Simulation summary

CsTlGa2Br8 (R-3) by r²SCAN+rVV10 → electric field gradient Vzz at Ga -0.77 ×10²¹ V/m², asymmetry parameter of the electric field gradient at Ga 0.00, unsigned quadrupole coupling constant (QCC) of Ga 3.19 MHz, position of the highest-frequency peak in the gallium NQR spectrum 1.60 MHz
Al14Ru (P4_2/mnm) by r2SCAN meta-GGA → CIE L* 92, a* (CIELAB colour) 1, b* coordinate in CIELAB colour space 1, chroma in the CIE L*a*b* colour space 1
SrPd4CuSn2 (R-3m) by r2SCAN meta-GGA → shear modulus G 25.7 GPa, E-modulus 69.9 GPa, transverse contraction ratio 0.36, density ρ 8.65 g/cc, inverse volume compressibility 74.1 GPa, A^U 1.7
Ca2RhCu2 (Immm) by r2SCAN meta-GGA → compression modulus 70 GPa